{"formula": "Si jump along O-Si⁴⁺-O around site 1 of the -0.1%-strained Si(001)/SiO2 interface model B (Si-O-Si bond angles of 123° and 150°)", "xc": "HSE06 (CP2K, on relaxed structures)", "defect formation energy relative to the atom in c-Si [eV]": 6.66, "reaction energy of the hop [eV]": -3.95}